Simulation summary

1T-Lu₂CCl₂ (P3̄m1); r2SCAN+rVV10; density: 7.16 g/cm³; energy above competing phases: -50 meV/atom; cohesive energy: 5.78 eV/atom
trigonal AcAl₂H (P3m1); DFT (r2SCAN); density: 5.63 g/cm³; energy above competing phases: 22 meV/atom; cohesive energy: 3.74 eV/atom
tetragonal SrScAs (I4/mmm); r2SCAN+rVV10; density: 4.43 g/cm³; cohesive energy: 4.17 eV/atom; states at Fermi level: 0.538 per eV per atom
rhombohedral PoS₂ (R3̄m); r2SCAN+D4; density: 5.64 g/cm³; energy above competing phases: -59 meV/atom